DFT results

formula & case & method & remark & length of the newly formed Ge-H bond in the product [Å] \\
\hline
germanium (100)-(2×1) with a single chlorine on each dimer atom & etch step (*Ge)2GeCl2 + H(g) → (*Ge)GeHCl2 + *Ge• (H• breaking the Ge-Ge back bond; once the site has reacted with 1 Cl2), 1.28 nm² surface cell & r2SCAN+rVV10 & includes the strain of a crowded layer; its electronic state is in doubt & 1.54 \\